Calculations on the formation of Al(N(CH3)3)* and H* from AlH(N(CH3)3)* on the (0001) face of cobalt with rev-vdW-DF2 (remark: this method missed its lab check) yield a transition-state energy relative to the adsorbed reactant of 0.01 eV.
With ωB97X-D3(BJ), we obtain for gaseous Zn(NH2NH)Cl a μ of 3.53 D.
Calculations on CH3 loss from Al(CH3)3* to give Al(CH3)2* and CH3* on Mo(110) with a pre-existing adlayer of 7.1 CH3 per nm² (1.12 nm² cell) with harmonic transition-state theory on rev-vdW-DF2 (remark: this method missed its lab check on clean surfaces' barriers; the layer rearranges into a higher form than its reference, and a lower one may exist; getting through the layer probably has a higher barrier; may be too fast, as any rise to the separated fragments isn't counted) yield a log10 of the forward rate coefficient in s⁻¹ at 200 °C of 2.7, a log10 of the forward rate coefficient in s⁻¹ at 300 °C of 4.0, a log10 of the forward rate coefficient in s⁻¹ at 400 °C of 4.9 and a decadic logarithm of the reactive sticking coefficient at 300 °C in the absence of blocking by the layer of -8.6.
Calculations on the Σ43 (335)[1-10] symmetric tilt grain boundary in bcc W with r²SCAN (remark: this method missed its lab check) yield an interfacial energy of the grain boundary of 2.137 J/m^2 and an interfacial excess volume per unit area of 0.19 angstrom.
With ωB97M-V/SMD//B3LYP-D4, we obtain for the aqueous cleavage of the Ga-O bond of Ga(OH)2(H2O)-OGa(OH)2(H2O) (a cluster model of Ga2O3) by Cl⁻ (3 further explicit waters, etchant at 1 mol/L, a path on which the metal first binds the new group) (remark: this method missed its lab check; includes the metal's uptake of water; the metal may hold too few waters; forms with a further bridge, which can be much lower, were left out) a free energy of the pre-reaction complex with respect to the isolated reactants at 25 °C of -6.0 kJ mol⁻¹, a Gibbs free energy difference ΔG at 25 °C of transition state 1 (Ga-Cl formation accompanied by H transfer) with respect to the sum of the isolated reactants of 3.0 kJ mol⁻¹, a relative Gibbs energy ΔG of the intermediate (bond uncleaved, incoming non-water group bound to the metal, 25 °C, separated reactants as zero) of -12.1 kJ mol⁻¹, a ΔG‡(TS2) with respect to the separated reactants for Ga–O bond scission at 25 °C of 13.3 kJ mol⁻¹ and a G_rel of the product complex (25 °C, reference: infinitely separated reactants) of 4.4 kJ mol⁻¹.
Calculations on the etch step (*Ge)(*GeH)2GeH + H2O(g) → (*GeH)2GeH(OH) + *GeH (H2O breaking the Ge-Ge back bond) on Ge(110) surface with each topmost Ge atom bonded to one H atom (1.36 nm² cell) with rev-vdW-DF2//r²SCAN+rVV10 (remark: not checked against measurements) yield a pre-reaction adsorption energy (negative = favorable) of -0.13 eV and a ΔE (separated reactants → product) of 0.56 eV.
Calculations on a primary knock-on carbon atom in C in Fd-3m (bonded to 4 C, 184-atom cell at 0 K, kicked about 3° off [100], 52° from pointing at a bonded neighbour, on a line that passes 0.2 Å from the C atom 3.5 Å ahead, one trajectory after a recoil of 32.6 eV) with r²SCAN molecular dynamics yield a displacement of the primary knock-on atom from its lattice site at 23.96 fs of 2.38 angstrom, a displacement of the primary knock-on atom from its lattice site at 37.95 fs of 2.43 angstrom, a displacement of the primary knock-on atom from its lattice site at 53.38 fs of 2.79 angstrom, a displacement of the primary knock-on atom from its lattice site at 80.5 fs of 2.96 angstrom and a displacement of the primary knock-on atom from its lattice site at 121.67 fs of 3.01 angstrom.
Calculations on Co-doped Σ11 (113)[1-10] symmetric tilt grain boundary in fcc Ir (one solute atom per 0.86 nm²) with PBEsol (remark: only its sign in r2SCAN was checked against measurements) yield a change in Griffith work of interfacial separation per solute atom (Rice-Wang, negative if embrittling), solute kept at the site where cleavage finds it of -0.09 eV.
Calculations on Ta_i in amorphous MoN (relaxed from the largest voids, mean over sites) with r²SCAN (remark: a learned potential made the glass) yield a Bader charge of Ta at the saddle point of the lowest-barrier hop of 1.98 e, a Bader volume of Ta at the saddle point of the lowest-barrier hop of 11.5 Å^3, a local magnetic moment of Ta at the transition state of the lowest-barrier jump of 0.0 μB and a distance between Ta and the closest neighboring atom at the saddle point of the lowest-barrier jump of 2.00 angstrom.
With B2GP-PLYP-D3(BJ)//ωB97X-D3(BJ), we obtain for the gas-phase dissociation InCl2 → InCl + Cl (remark: not checked against measurements) a bond dissociation energy at 0 K of 1.76 eV.
With ωB97M-V//r²SCAN+rVV10, we obtain for HNMe2 adsorbed on 4H-SiC(0001), with one H on each top Si atom (coverage 1.02 per nm², intact) (remark: not checked against measurements) an adsorption energy (negative if bound) of -0.31 eV.
Calculations on the reaction O-H* + Hf(MeCp)2Me(OMe) → O-Hf(MeCp)2(OMe)* + CH4 (Hf(MeCp)2Me(OMe) = methoxo(methyl)bis(methylcyclopentadienyl)hafnium) at a full inhibitor layer of butanethiol (bound by BuSH + OH* → C4H9S* + H2O; 3.3 per nm²) on amorphous HfO2 surface with an OH density of 6.7 nm⁻² (1.19 nm² cell) with r²SCAN+rVV10 (remark: not checked against measurements; a surface atom is drawn up, over an unknown barrier; an unconfirmed saddle; one patch of a glass that a learned potential made) yield an E_TS relative to the separated reactants of 1.68 eV, an activation barrier from the adsorbed state of 2.73 eV and a shift of the transition-state energy by the inhibitor, inhibited less uninhibited surface, each at its best site of 2.31 eV.
Calculations on a Zn atom (neighbours O at 1.85, 1.96, 1.99 and 2.04 Å; nearest metal In at 3.08 Å; 3.91 Å from the defect) at interstitial H (charge 0; as H on metal; nearest metals Zn at 1.7 Å, Zn at 1.7 Å, Ga at 3.0 Å, Zn at 3.3 Å and In at 3.4 Å) in amorphous InGaZnO4 of low density (5.53 g/cm³) with r²SCAN (remark: a learned potential made the glass; the structure isn't a minimum in HSE06; this form is never the stable one in HSE06) yield a s-projected atomic spin population (PAW sphere) of 0.003 electrons, a p-orbital spin population in the atom's PAW sphere of 0.004 electrons and a net spin of d character in the atom's projector augmented-wave sphere of 0.011 electrons.
Calculations on tetragonal (P42/nmc) ZrO2 with Al on 6.25% of the cation sites, Ga on 6.25% of the cation sites and compensating vacancies on 3.12% of the O sites (stress-free, one quasi-random Zr28Al2Ga2O62 cell) with r²SCAN (remark: the same calculation in r2SCAN+rVV10 missed its lab check; the polar phase is strongly distorted; the tetragonal cell is distorted, and is tetragonal only on average) yield a relative energy (polar Pca2_1 phase = 0) of -20.3 meV per formula unit.
Calculations on an O atom (of a hydroxyl; neighbours Zn at 2.06 Å (which has 5 O), Ga at 2.08 Å (5 O), In at 2.12 Å (6 O); H at 0.997 Å; 1.0 Å from the defect) at interstitial H (charge +1; as a hydroxyl; nearest metals Zn at 2.5 Å, Ga at 2.5 Å, In at 2.6 Å, Ga at 2.7 Å and In at 2.8 Å) in non-crystalline In–Ga–Zn oxide with [In]:[Ga]:[Zn] = 2:1:1 with r²SCAN with half a core hole (remark: such values missed their lab check; a learned potential made the glass) yield a chemical shift of the O K absorption edge onset vs. the same atom with the defect absent of 2.28 eV and an O K-edge absorption centroid shift relative to the same atom without the defect of 1.21 eV.
Calculations on a free-standing (010) film of 6 cation layers cut from monoclinic (P21/c) ZrO2 (2×1 cell, bare) with one-shot HSE06 on r²SCAN+rVV10 orbitals and geometries (remark: not checked against measurements; the k-mesh can miss a band edge) yield a χ (bulk CBM, two-surface average) of 3.50 eV.
Calculations on one excess Ru atom in amorphous carbon hydrogenated to 36 at.% H (Fermi level at mid-gap) with HSE06 on r²SCAN geometries (remark: not checked against measurements; the glass is a bond-switching model) yield a preferred charge state of 0.00 e.
Calculations on interstitial O near the a-SiO2/a-InGaZnO4 interface (1.6 Å into the amorphous SiO2 from interface 2, bonded to 2 O at charge +2, bonded to 2 Si at charge -2) with HSE06 (remark: one site in one model; its depth differs with its charge) yield a net spin moment of the cell at charge +1 of 1 μB, a d_min of the O atom (bond to O, q = +1) of 1.331 angstrom, an IAO charge of the O atom, charge state +1 of -0.03 e and a largest Hirshfeld-projected spin on any one atom, an O atom, charge state +1 of 0.77 μB.
With r²SCAN+rVV10, we obtain for Zn_Sn in a puckered SnSe single layer without substrate (remark: the carrier is lower when delocalised; an unsure charge correction; such values missed their lab check) a (2+/0) defect level above the top of the valence band of -0.38 eV, a (2+/0) defect level below the bottom of the conduction band of 1.77 eV and an ε(+2/0) − E_vac of -5.03 eV.
With r²SCAN, we obtain for an O vacancy near the interface of monoclinic HfO2(001) on amorphous SiO2 (6.0 Å into the amorphous SiO2 from interface 1, total charge 0, reaction: Si-Si + a free H atom → Si• + H-Si, or a bridge of H) (remark: one path at one site in one model; not checked against measurements) an energy of the initial state relative to the neutral site alone and a free H atom of -0.06 eV, an energy of the transition state relative to the neutral site alone and a free H atom of -0.02 eV and an energy of the final state relative to the neutral site alone and a free H atom of -0.77 eV.
With r²SCAN with a full core hole, we obtain for an O atom (neighbours Zn at 1.95 Å (which has 4 O), Zn at 1.98 Å (4 O), In at 2.08 Å (6 O), In at 2.08 Å (6 O)) in amorphous ternary oxide containing indium and zinc in a mole ratio of 1 to 3 (defect-free, quenched sample 3, 1 eV broadening, energy scale calibrated to ZnO's measured peak) (remark: such values missed their lab check; a learned potential made the glass) an oxygen K-edge photoabsorption onset (defined by σ reaching 0.25 Mb) of 532.18 eV, a center of mass of the O K-edge XAS spectrum between 528 and 548 eV of 538.78 eV and an E_peak of the O K-edge absorption (single peak) of 537.9 eV.
Calculations on Ni(PF3)4 adsorbed on Ni-terminated δ-Ni2Si(100) (axes b < a < c) with detailed balance with unit sticking on optB88-vdW//rev-vdW-DF2 (remark: the same calculation in rev-vdW-DF2 missed its lab check on binding energies; some starts fell apart, so it may be short-lived) yield a log10 of the thermal desorption rate constant k_des in s⁻¹ at 200 °C of 10.0, a log10 of the thermal desorption rate constant k_des in s⁻¹ at 300 °C of 11.3 and a log10 of the thermal desorption rate constant k_des in s⁻¹ at 400 °C of 12.2.
With HSE06 on r²SCAN geometries, we obtain for a Ga atom (bonded to 4 O; 3.70 Å from the defect) at an O vacancy holding two H (charge +2; as one H on metal and a hydroxyl; the missing O was bonded to 1 In and 2 Ga; nearest metals Ga at 1.8 Å, In at 2.1 Å, Ga at 2.2 Å, In at 3.3 Å and Ga at 3.6 Å) in amorphous ternary oxide containing indium and gallium in a mole ratio of 1 to 2 (remark: such values missed their lab check; a learned potential made the glass; the structure isn't a minimum in HSE06) a ⁷¹Ga quadrupolar coupling constant C_Q of -13.1 MHz.
Calculations on the splitting of surface-bound CH3F into surface-bound CH3 and one fluorine adatom on the (001) face of beta-Mo2N terminated by molybdenum and nitrogen with r²SCAN+rVV10//rev-vdW-DF2 (remark: not checked against measurements) yield a ΔE of reaction with adsorbates at infinite separation of -2.06 eV.